Calculated properties

orthorhombic Ge2 N2 O1 [Imm2, no. 44] ((100) in-plane biaxial strain of -1%) was studied in PBEsol (remark: without LO-TO splitting), where its highest-frequency Γ mode without LO–TO splitting equals 874 cm-1.

hexagonal MnFeGe (uniaxial strain ∥ [1-100]: +3%) was studied in r²SCAN, where its average volume per atom equals 13.1 A^3/atom.

Within r²SCAN, cubic La3 Mg1 Ru1 [Pm-3m, no. 221] is found to have a DOS within ~0.2 eV of EF of 0.905 states/eV per atom.

trigonal As1 B3 Ga1 N3 [P3m1, no. 156] was studied in PBEsol, where its Debye temperature from elastic wave velocities equals 757.4 K.

Within PBEsol, tetragonal Fe3 Ga4 Mn1 [P4/mmm, no. 123] (fixed MnFe3Al4 cell) is found to have an average nearest-neighbor distance of 2.466 Å and a mean first-shell distance at the Ga site of 2.630 Å.

Mg3Ni2PdGa3 [P-6] (+2% uniaxial strain along [11-20]) was studied in vdW-DF, where its DOS within ~0.2 eV of EF equals 0.435 states/eV per atom.

Ca6AlSnO2 [Fm-3m] (+1.5% biaxial strain in the (001) plane) was studied in PBEsol, where its DOS within ~0.2 eV of EF equals 0.558 states/eV per atom, its E(ε) − E(0) equals 2.034 meV per atom and its mean in-plane stress σ∥ (positive = tensile) equals 1.049 GPa.

rhombohedral O6 Sn1 Sr1 Zr2 [R3, no. 146] (under an applied pressure of 4 GPa) was studied in MS-B86bl, where its effective mass of electrons equals 0.75 m_0.

Within PBEsol, tetragonal Mo1 Ni4 Pt4 [I4/mmm, no. 139] is found to have a unit-cell parameter a of 7.895 Å, a unit cell dimension c of 3.795 Å, a ρ_calc of 15.60 g/cc and an average nearest-neighbor distance of 2.609 Å.

Within MN15-L, trigonal Se1 Sn1 Te1 [P-3m1, no. 164] is found to have a computed band gap of 0.00 eV.

orthorhombic Nb6 O16 Pb1 [Amm2, no. 38] was studied in r²SCAN+rVV10, where its effective mass of electrons equals 0.60 m_0.

rhombohedral F6 In1 Tl1 [R-3, no. 148] was studied in revTPSS (remark: doubtful: it includes the strain energy of another functional's geometry), where its formation enthalpy equals -2.09 eV atom⁻¹.

Hf3MnPd12 [P4/mmm] (+3% shear strain between [001] and [110]) was studied in HISS (remark: doubtful: the result may have an error that comes from the set-up or the analysis), where its max. atomic spin moment ms equals 4.614 μB.

tetragonal Cl1 O4 Sb2 Y1 [P4/mmm, no. 123] was studied in r²SCAN, where its average volume per atom equals 15.6 A^3/atom.

Within HSEsol, V2WGe2 [P4/mbm] is found to have a DOS within ~0.2 eV of EF of 0.524 states/eV per atom.

monoclinic As2 Ba1 Ge1 O8 [C2/m, no. 12] ((001) in-plane biaxial strain of -0.8%) was studied in PBEsol, where its average volume per atom equals 13.8 A^3/atom.